Computed values

formula  space group  case  method  remark  result
cubic MgZn7Se8  F-43m, cubic  germanium-on-selenium substitution, ordered alloy, 16e site, CN = 4 (Zn), mean bond 2.47 Å, μi set to the pure elemental phases  HSE06  not checked against measurements  formation energy with Fermi level in mid gap 4.22 eV; most stable charge with Fermi level in mid gap 0.00 e; formation energy with Fermi level at valence band top (charge +4) 2.06 eV; formation energy with Fermi level at valence band top (charge +2) 2.85 eV; formation energy with Fermi level at valence band top (charge +1) 3.46 eV; formation energy with Fermi level at valence band top (charge 0) 4.22 eV
InAl3As4  P-43m  Sr on In's site, an ordered alloy, with the pure elements as reservoirs  HSE06  not checked against measurements  formation energy with Fermi level in mid gap 0.58 eV; most stable charge with Fermi level in mid gap -1 e; formation energy with Fermi level at valence band top (charge +1) 1.05 eV; formation energy with Fermi level at valence band top (charge 0) 1.17 eV; formation energy with Fermi level at valence band top (charge -1) 1.66 eV
B-Nb2O5  C2/c, monoclinic  iridium-on-niobium substitution, Δμi = 0 for all elements, relative to the elemental phases  HSE06  a hybrid suits this metal reservoir poorly; not checked against measurements  formation energy with Fermi level in mid gap 8.23 eV; most stable charge with Fermi level in mid gap 0.00 e; formation energy with Fermi level at valence band top (charge +4) 4.45 eV; formation energy with Fermi level at valence band top (charge +3) 4.89 eV; formation energy with Fermi level at valence band top (charge +2) 5.70 eV; formation energy with Fermi level at valence band top (charge +1) 6.58 eV
rutile TiO2  P42/mnm  Re on Ti's site, with the pure elements as reservoirs  rev-vdW-DF2 with HSE06 band edges  not checked against measurements  formation energy with Fermi level in mid gap 3.49 eV; most stable charge with Fermi level in mid gap 3 e
alpha-As2Te3  -  iridium-on-arsenic substitution, Wyckoff letter i, multiplicity 4, first shell of 6 Te, mean neighbour distance 2.87 Å, atoms exchanged with the pure elements  r2SCAN+rVV10 with HSE06 band edges  a lower state may be missing; not checked against measurements  formation energy with Fermi level in mid gap -0.81 eV; most stable charge with Fermi level in mid gap 0.00 e
triclinic Ge4Se3S  P-1, triclinic  bismuth-on-germanium substitution, chemically ordered alloy, 2i position bonded to 1 sulfur and 2 selenium atoms at 2.53 Å on average, referenced to the pure elemental phases  r2SCAN+rVV10 with HSE06 band edges  not checked against measurements  formation energy with Fermi level in mid gap 0.21 eV; most stable charge with Fermi level in mid gap 1 e
Aurivillius-phase SrBi2Ta2O9  Cmc21, orthorhombic  arsenic-on-oxygen substitution, substitution at the 8b Wyckoff site, 1-fold coordinated by tantalum, mean distance 1.89 Å, chemical potentials set to those of the pure elements  rev-vdW-DF2 with HSE06 band edges  an unsure finite-size correction; not checked against measurements  formation energy with Fermi level in mid gap 0.78 eV; most stable charge with Fermi level in mid gap 7 e
ferroelectric LiTaO3  R3c  Co on Ta's site, with the pure elements as reservoirs  r2SCAN with HSE06 band edges  not checked against measurements  formation energy with Fermi level in mid gap 8.33 eV; most stable charge with Fermi level in mid gap -2 e
HfZrO4  Cmmm, orthorhombic  potassium-on-hafnium substitution, Δμi = 0 for all elements, relative to the elemental phases  rev-vdW-DF2 with HSE06 band edges  not checked against measurements  formation energy with Fermi level in mid gap 7.96 eV; most stable charge with Fermi level in mid gap -3 e
cubic GaAl3P4  P-43m, cubic  palladium-on-gallium substitution, ordered structure, atoms exchanged with the bulk elements  rev-vdW-DF2 with HSE06 band edges  not checked against measurements  formation energy with Fermi level in mid gap 2.26 eV; most stable charge with Fermi level in mid gap -1 e
antimonselite (Sb2Se3)  -  aluminum interstitial, Δμi = 0 for all elements, relative to the elemental phases  rev-vdW-DF2 with HSE06 band edges  a lower state may be missing; not checked against measurements  formation energy with Fermi level in mid gap -0.89 eV; most stable charge with Fermi level in mid gap 3 e
B1 PbS  -  cobalt-on-lead substitution, Δμi = 0 for all elements, relative to the elemental phases  rev-vdW-DF2 with HSE06 band edges  not checked against measurements  formation energy with Fermi level in mid gap 1.99 eV; most stable charge with Fermi level in mid gap 0.00 e
rutile MgF2  P42/mnm, tetragonal  rhodium-on-magnesium substitution, Δμi = 0 for all elements, relative to the elemental phases  HSE06  a hybrid suits this metal reservoir poorly; not checked against measurements  formation energy with Fermi level in mid gap 7.04 eV; most stable charge with Fermi level in mid gap 0.00 e; formation energy with Fermi level at valence band top (charge +2) 1.59 eV; formation energy with Fermi level at valence band top (charge +1) 2.39 eV; formation energy with Fermi level at valence band top (charge 0) 7.04 eV; formation energy with Fermi level at valence band top (charge -1) 13.72 eV
cubic Al4Sb3As  P-43m, cubic  magnesium-on-aluminum substitution, ordered structure, atoms exchanged with the bulk elements  HSE06  not checked against measurements  formation energy with Fermi level in mid gap 0.19 eV; most stable charge with Fermi level in mid gap -1 e; formation energy with Fermi level at valence band top (charge 0) 0.67 eV; formation energy with Fermi level at valence band top (charge -1) 0.90 eV
stibnite Sb2S3  Pnma, orthorhombic  molybdenum-on-antimony substitution, Wyckoff 4c, CN = 5 (S), d_avg = 2.70 Å, μi = μi(elemental phase)  HSE06  a hybrid suits this metal reservoir poorly; not checked against measurements  formation energy with Fermi level in mid gap -0.48 eV; most stable charge with Fermi level in mid gap 0.00 e; formation energy with Fermi level at valence band top (charge +3) -1.99 eV; formation energy with Fermi level at valence band top (charge +2) -1.66 eV; formation energy with Fermi level at valence band top (charge +1) -1.13 eV; formation energy with Fermi level at valence band top (charge 0) -0.48 eV
trigonal LiNbO3  -  erbium-on-lithium substitution, Δμi = 0 for all elements, relative to the elemental phases  r2SCAN with HSE06 band edges  the guest's 4f shell is frozen; not checked against measurements  formation energy with Fermi level in mid gap -4.71 eV; most stable charge with Fermi level in mid gap 2 e